Calculated properties

r2SCAN+rVV10 run on (101) surface of α-cristobalite SiO2 with a single-silanol density of 4.9 nm⁻², etch step (*NH)2(*O)SiF + H(g) → (*NH)2SiHF + *O• (H• breaking the Si-O back bond, from the Si side; NH in place of two of the site's O neighbours), cell area 1.63 nm² finished: highest occupied level of the slab relative to the vacuum level before reaction = -7.32 eV, position of the slab's lowest empty level prior to reaction, with the vacuum level set to zero = -1.47 eV, Δμz per cell (surface with adsorbed products − initial surface, z pointing out of the surface) = 0.08 e Å